Computed values

Calculations on Pt₄NiPd₃Au₄Ga₄ (I4mm) with PET-OMat-S (machine-learned potential) yield a mean atomic volume of 15.5 Å3/atom.
Calculations on calcium zirconate (CaZrO₃) (R3c) with rigid-ion Morse (force field) yield a Voigt–Reuss–Hill shear modulus of 87.68 GPa, an isotropic Young's modulus in the Voigt–Reuss–Hill (VRH) scheme of 227.1 GPa, an elastic stiffness c11 of 314.5 GPa, an elastic stiffness c12 of 138.1 GPa, an elastic stiffness c13 of 137.2 GPa and an elastic stiffness c33 of 227.4 GPa. In the lab, CaZrO3 (Pnma) shows a Young's modulus of 180 GPa (ceramic).